r²SCAN run on trigonal Pt3In2Cu (space group P-3m1) finished: formation energy from the elements = -0.19 eV per atom
rev-vdW-DF2 run on triclinic Mo3Se3S2Te (space group P1) (remark: doubtful: it includes the strain energy of another functional's geometry) finished: formation energy from the elements = -0.56 eV per atom
r²SCAN run on Rb2SBr6 (space group Fm-3m) finished: formation energy from the elements = -1.05 eV per atom
RPA@r2SCAN run on trigonal Ga3P2As (space group P3m1) (remark: doubtful: it includes the strain energy of another functional's geometry) finished: formation energy from the elements = -0.49 eV per atom
mBEEF run on trigonal LiYSTe (space group P3m1) finished: formation energy from the elements = -1.80 eV per atom
GGA-PBEsol run on orthorhombic CuPt3 (space group Pmmm) finished: formation energy from the elements = -0.05 eV per atom
GGA-PBEsol run on rhombohedral CaAg2Ge (space group R-3m) finished: formation energy from the elements = -0.22 eV per atom
GGA-PBEsol run on rhombohedral ordered Cd0.8Zn0.2S (space group R3m) finished: formation energy from the elements = -0.66 eV per atom
GGA-PBEsol run on YPdP (space group P63/mmc) finished: formation energy from the elements = -1.33 eV per atom
r2SCAN+SOC run on cubic Hf3SnH (space group Pm-3m) finished: formation energy from the elements = -0.35 eV per atom
PET-MAD-S 1.6 (machine-learned potential) run on hexagonal Hf6SeS5 (space group P-62m) finished: formation energy from the elements = -1.51 eV per atom
DFT-LDA run on cubic NiSi (space group Fm-3m) (remark: doubtful: it includes the strain energy of another functional's geometry) finished: formation energy from the elements = -0.03 eV per atom; vs experiment: NiSi (Pnma): formation enthalpy = -20.6 kcal/mol (298 K)
GGA-PBEsol run on rhombohedral LuTiN2 (space group R-3m) finished: formation energy from the elements = -1.87 eV per atom
rSCAN run on tetragonal HfAgGa2 (space group P4/mmm) finished: formation energy from the elements = -0.33 eV per atom
SevenNet-l3i5 (machine-learned potential) run on cubic Ni2In (space group Fd-3m) finished: formation energy from the elements = -0.09 eV per atom
PET-OMat-S+D3(BJ) (machine-learned potential) run on trigonal HfVBr6 (space group P-31m) finished: formation energy from the elements = -1.46 eV per atom
SCAN run on hexagonal TiMoCAs (space group P-6m2) finished: formation energy from the elements = -0.63 eV per atom
DFT-LDA run on monoclinic Mg2HgTe3 (space group Cc) (remark: doubtful: it includes the strain energy of another functional's geometry) finished: formation energy from the elements = -0.59 eV per atom
DFT-LDA run on tetragonal RbIF (space group I4/mmm) (remark: doubtful: it includes the strain energy of another functional's geometry) finished: formation energy from the elements = -2.03 eV per atom
PBEsol+D3 run on Ca3Mg3Zn2 (space group P-62m) (remark: doubtful: it includes the strain energy of another functional's geometry) finished: formation energy from the elements = -0.07 eV per atom
OFR2 run on trigonal Sc5YO9 (space group P31m) finished: formation energy from the elements = -3.57 eV per atom
DFT-LDA run on Mg2YLu2In (space group P3m1) finished: formation energy from the elements = -0.23 eV per atom
r2SCAN-L run on cubic ordered Hg0.25Zn0.75Se (space group P-43m) finished: formation energy from the elements = -0.62 eV per atom
HSE run on tetragonal CuCd2GaS4 (space group I-4) finished: formation energy from the elements = -0.75 eV per atom